First-principles data

Cu$_2$Y$_4$NaKS$_8$ [Amm2] | PBE0+D3(BJ) (remark: doubtful: it includes the strain energy of another functional's geometry) | energy of mixing from KY2CuS4 and NaY2CuS4 in the Cmcm structure: 2.176 meV/atom